Simulation summary

- monoclinic Nb2O11SrV2 in Cm, free carriers (electrons): r2SCAN+SOC Seebeck coefficient at 300 K (doping 1e+18 per cm³) -539 μV/K, Seebeck coefficient at 300 K (doping 1e+19 per cm³) -344 μV/K, Seebeck coefficient at 300 K (doping 1e+20 per cm³) -173 μV/K, Seebeck coefficient at 300 K (doping 1e+21 per cm³) -83 μV/K
- monoclinic gallaborane in C2/c, free holes: HSE06+SOC Seebeck coefficient at 300 K (doping 1e+18 per cm³) 598 μV/K, Seebeck coefficient at 300 K (doping 1e+19 per cm³) 400 μV/K, Seebeck coefficient at 300 K (doping 1e+20 per cm³) 212 μV/K, Seebeck coefficient at 300 K (doping 1e+21 per cm³) 75 μV/K
- rhombohedral zinc hexafluorotitanate in R-3, free holes: HSE06+SOC Seebeck coefficient at 300 K (doping 1e+18 per cm³) 769 μV/K, Seebeck coefficient at 300 K (doping 1e+19 per cm³) 570 μV/K, Seebeck coefficient at 300 K (doping 1e+20 per cm³) 373 μV/K, Seebeck coefficient at 300 K (doping 1e+21 per cm³) 184 μV/K
- tetragonal Al2CaTe4 in P4/nbm, free carriers (electrons): r2SCAN+SOC Seebeck coefficient at 300 K (doping 1e+18 per cm³) -340 μV/K, Seebeck coefficient at 300 K (doping 1e+19 per cm³) -163 μV/K, Seebeck coefficient at 300 K (doping 1e+20 per cm³) -72 μV/K
- monoclinic Ca4Se5Sr in C2/m, free carriers (electrons): HSE06+SOC Seebeck coefficient at 300 K (doping 1e+18 per cm³) -487 μV/K, Seebeck coefficient at 300 K (doping 1e+19 per cm³) -292 μV/K, Seebeck coefficient at 300 K (doping 1e+20 per cm³) -119 μV/K, Seebeck coefficient at 300 K (doping 1e+21 per cm³) -29 μV/K
- YAgF4 in P4/mmm, electrons: HSE06+SOC Seebeck coefficient at 300 K (doping 1e+18 per cm³) -422 μV/K, Seebeck coefficient at 300 K (doping 1e+19 per cm³) -230 μV/K, Seebeck coefficient at 300 K (doping 1e+20 per cm³) -78 μV/K
- hexagonal F6K3NO3Si in P63/mmc, free carriers (electrons): HSE06+SOC (remark: The electrons are so heavy that they may hop rather than move in bands, which the calculation assumes) Seebeck coefficient at 300 K (doping 1e+18 per cm³) -664 μV/K, Seebeck coefficient at 300 K (doping 1e+19 per cm³) -466 μV/K, Seebeck coefficient at 300 K (doping 1e+20 per cm³) -272 μV/K, Seebeck coefficient at 300 K (doping 1e+21 per cm³) -99 μV/K
- hexagonal strontium nickelate, free carriers (electrons): HSE06+SOC Seebeck coefficient at 300 K (doping 1e+18 per cm³) -684 μV/K, Seebeck coefficient at 300 K (doping 1e+19 per cm³) -486 μV/K, Seebeck coefficient at 300 K (doping 1e+20 per cm³) -292 μV/K, Seebeck coefficient at 300 K (doping 1e+21 per cm³) -121 μV/K